{"formula": "SrO2", "sg": "Cmcm", "xc": "WC", "theoretical minimum vertical band gap [eV]": 2.984}
{"formula": "lithium tetrathioantimonate (Li3SbS4)", "sg": "P-43m", "case": "(001) biaxial strain, ε = -0.5%", "xc": "r2SCAN meta-GGA", "theoretical minimum vertical band gap [eV]": 1.709}